Simulation summary

When orthorhombic TiNd2O5 is calculated with r2SCAN, the clamped-ion dielectric permittivity ε(∞) is 4.21, the lowest optical phonon frequency is 64 cm⁻¹, the highest zone-centre phonon wavenumber with the longitudinal-optical (LO) correction is 868 cm⁻¹, the greatest of the three principal refractive indices is 2.07 and the largest principal component of the Born dynamical charge on titanium is 5.14 e.

When SnBa2 (No. 225) is calculated with HSE06, the clamped-ion dielectric permittivity ε(∞) is 9.02, the frequency of the lowest-lying optic mode at the zone centre is 77 cm⁻¹ and the highest zone-centre phonon wavenumber with the longitudinal-optical (LO) correction is 114 cm⁻¹.

We ran r2SCAN on BiAcO2Se (No. 8) and found that its clamped-ion dielectric permittivity ε(∞) is 6.52, its frequency of the lowest-lying optic mode at the zone centre is 76 cm⁻¹, its highest zone-centre phonon wavenumber with the longitudinal-optical (LO) correction is 546 cm⁻¹ and its mean polar phonon frequency is 105 cm⁻¹.

When InOBr (No. 59) is calculated with r2SCAN, the clamped-ion dielectric permittivity ε(∞) is 3.69, the frequency of the lowest-lying optic mode at the zone centre is 45 cm⁻¹, the highest zone-centre phonon wavenumber with the longitudinal-optical (LO) correction is 619 cm⁻¹ and the in-plane optical anisotropy Δn is 0.202.

When villiaumite (NaF) is calculated with r2SCAN, the clamped-ion dielectric permittivity ε(∞) is 1.82, the lowest optical phonon frequency is 262 cm⁻¹, the highest zone-centre phonon wavenumber with the longitudinal-optical (LO) correction is 420 cm⁻¹ and the sodium vibration frequency with the remaining atoms frozen is 217 cm⁻¹. As measured, it has an electronic permittivity of 1.7 (from n squared).

When lorenzenite (Ti2Na2Si2O9) is calculated with HSE06, the clamped-ion dielectric permittivity ε(∞) is 3.48, the frequency of the lowest-lying optic mode at the zone centre is 72 cm⁻¹ and the highest zone-centre phonon wavenumber with the longitudinal-optical (LO) correction is 1147 cm⁻¹.

We ran r2SCAN on PbP2O6 (P21/c) and found that its clamped-ion dielectric permittivity ε(∞) is 3.01, its frequency of the lowest-lying optic mode at the zone centre is 33 cm⁻¹ and its highest zone-centre phonon wavenumber with the longitudinal-optical (LO) correction is 1293 cm⁻¹.

When Cs4MoRe2O12 (I-42d) is calculated with r2SCAN, the clamped-ion dielectric permittivity ε(∞) is 2.44 and the frequency of the lowest-lying optic mode at the zone centre is -14 cm⁻¹.

We ran HSE06 on Ti2LiK3O6 (No. 12) and found that its clamped-ion dielectric permittivity ε(∞) is 3.79, its frequency of the lowest-lying optic mode at the zone centre is -61 cm⁻¹ and its highest zone-centre phonon wavenumber with the longitudinal-optical (LO) correction is 696 cm⁻¹.

When AgKBr2 (No. 123) is calculated with r2SCAN, the clamped-ion dielectric permittivity ε(∞) is 3.69, the lowest optical phonon frequency is -40 cm⁻¹ and the highest zone-centre phonon wavenumber with the longitudinal-optical (LO) correction is 204 cm⁻¹.

When TaAlO4 (No. 109) is calculated with r2SCAN, the clamped-ion dielectric permittivity ε(∞) is 4.31, the frequency of the lowest-lying optic mode at the zone centre is 107 cm⁻¹ and the highest zone-centre phonon wavenumber with the longitudinal-optical (LO) correction is 891 cm⁻¹.

When Ti6Rb2O13 (No. 12) is calculated with HSE06, the clamped-ion dielectric permittivity ε(∞) is 4.38, the frequency of the lowest-lying optic mode at the zone centre is 70 cm⁻¹ and the highest zone-centre phonon wavenumber with the longitudinal-optical (LO) correction is 961 cm⁻¹.

When fluoroperovskite CaCsF3 is calculated with HSE06, the clamped-ion dielectric permittivity ε(∞) is 2.19, the frequency of the lowest-lying optic mode at the zone centre is 86 cm⁻¹ and the highest zone-centre phonon wavenumber with the longitudinal-optical (LO) correction is 435 cm⁻¹.

We ran r2SCAN on Sb2O3 (No. 137) and found that its clamped-ion dielectric permittivity ε(∞) is 5.49.

When Ba3Ti3O12B2 (No. 157) is calculated with r2SCAN, the clamped-ion dielectric permittivity ε(∞) is 4.33, the frequency of the lowest-lying optic mode at the zone centre is 73 cm⁻¹ and the highest zone-centre phonon wavenumber with the longitudinal-optical (LO) correction is 1375 cm⁻¹.

When KLi5Se3 (Amm2) is calculated with r2SCAN, the clamped-ion dielectric permittivity ε(∞) is 3.87.

We ran r2SCAN on AuSr2As (No. 225) and found that its clamped-ion dielectric permittivity ε(∞) is 17.82, its frequency of the lowest-lying optic mode at the zone centre is 64 cm⁻¹ and its highest zone-centre phonon wavenumber with the longitudinal-optical (LO) correction is 159 cm⁻¹.

We ran r2SCAN on ZrGe2O6 (No. 5) and found that its clamped-ion dielectric permittivity ε(∞) is 2.90, its lowest optical phonon frequency is 79 cm⁻¹, its highest zone-centre phonon wavenumber with the longitudinal-optical (LO) correction is 973 cm⁻¹ and its negative-permittivity bandwidth in the 770–1250 cm⁻¹ range is 78 cm⁻¹.

When CuBi2KS4 (No. 12) is calculated with r2SCAN, the clamped-ion dielectric permittivity ε(∞) is 8.39.

We ran r2SCAN on AlCsO2 (No. 227) and found that its clamped-ion dielectric permittivity ε(∞) is 3.08, its frequency of the lowest-lying optic mode at the zone centre is 71 cm⁻¹ and its highest zone-centre phonon wavenumber with the longitudinal-optical (LO) correction is 924 cm⁻¹.

When IrSbAs (No. 14) is calculated with r2SCAN, the clamped-ion dielectric permittivity ε(∞) is 18.97, the frequency of the lowest-lying optic mode at the zone centre is 91 cm⁻¹ and the phonon ω_max is 291 cm⁻¹.

When CaCN2 (No. 166) is calculated with r2SCAN, the clamped-ion dielectric permittivity ε(∞) is 3.20, the frequency of the lowest-lying optic mode at the zone centre is 250 cm⁻¹ and the highest zone-centre phonon wavenumber with the longitudinal-optical (LO) correction is 2222 cm⁻¹.

When TaAgOCl4 (No. 5) is calculated with r2SCAN, the clamped-ion dielectric permittivity ε(∞) is 4.18.

When BaN6 (No. 12) is calculated with r2SCAN, the clamped-ion dielectric permittivity ε(∞) is 2.77, the frequency of the lowest-lying optic mode at the zone centre is 117 cm⁻¹ and the highest zone-centre phonon wavenumber with the longitudinal-optical (LO) correction is 2252 cm⁻¹.

We ran r2SCAN on KSbP2Se6 (No. 4) and found that its clamped-ion dielectric permittivity ε(∞) is 6.75.

We ran r2SCAN on SbPS4 (No. 2) and found that its clamped-ion dielectric permittivity ε(∞) is 6.79.

When 3R-MoSe2 (No. 160) is calculated with r2SCAN, the clamped-ion dielectric permittivity ε(∞) is 13.00. Experimentally, MoSe2 (2H, P63/mmc) has an electronic permittivity of 17.1 (in the basal plane, infrared reflectivity).

When defect chalcopyrite Ga2ZnTe4 is calculated with r2SCAN, the clamped-ion dielectric permittivity ε(∞) is 9.09.

We ran r2SCAN on Pb2HgO2F2 (C2/m) and found that its clamped-ion dielectric permittivity ε(∞) is 4.20.

We ran r2SCAN on ZrHfBa2O6 (No. 123) and found that its clamped-ion dielectric permittivity ε(∞) is 4.41, its frequency of the lowest-lying optic mode at the zone centre is 85 cm⁻¹, its highest zone-centre phonon wavenumber with the longitudinal-optical (LO) correction is 727 cm⁻¹ and its mean polar phonon frequency is 139 cm⁻¹.

When Cs3Ge3SbCl12 (R3m) is calculated with r2SCAN, the clamped-ion dielectric permittivity ε(∞) is 3.88.

We ran r2SCAN on CsWAsO6 (P312) and found that its clamped-ion dielectric permittivity ε(∞) is 3.47, its frequency of the lowest-lying optic mode at the zone centre is -48 cm⁻¹ and its highest zone-centre phonon wavenumber with the longitudinal-optical (LO) correction is 808 cm⁻¹.